First-principles data

clean C54-TiSi2(001), surface Ti atom (bonded to 8 Si, and to F of the adsorbate; 0.1 Å above the adsorbate-free surface's top heavy atom; one of 2 alike) beside reacted hexafluorobutadiene (split into C4F3 (on Si and Ti) and 3 × F (on Ti)), at a coverage of 0.64/nm² by RPBE ΔSCF on r2SCAN+rVV10 geometries (remark: its lab check passed, but had no case like this; the thin slab distorts; the surface is metastable, as it has a lower form; other products may be lower) -> Ti 2p3/2 chemical shift referenced to the substrate's own Ti 2p3/2 line 1.04 eV
bare TiN(100) surface, surface Ti atom (bonded to 5 N, and to O of the adsorbate; level with the adsorbate-free surface's top heavy atom; one of 2 alike) beside reacted HCOOH (split into CHO2 (on Ti) and H (on N)), at a coverage of 0.86/nm² by PBEsol ΔSCF on r2SCAN+rVV10 geometries (remark: its lab check passed, but had no case like this; other products may be lower) -> Ti 2p3/2 chemical shift referenced to the substrate's own Ti 2p3/2 line 0.20 eV
OH-terminated anatase TiO2(001) (4.7 terminal OH nm⁻²), surface Ti atom (bonded to 4 O, and to 2 F of the adsorbate; 1.6 Å below the adsorbate-free surface's top heavy atom; one of 2 alike) beside reacted MoF6 (split into F5MoO (with O from the slab, on Ti) and F (on Ti)), at a coverage of 0.78/nm² by HSE06 ΔSCF on r2SCAN+rVV10 geometries (remark: its lab check passed, but had no case like this; the real surface's full reconstruction is left out; other products may be lower; less sure for a transition metal in a compound) -> Ti 2p3/2 chemical shift referenced to the substrate's own Ti 2p3/2 line 0.21 eV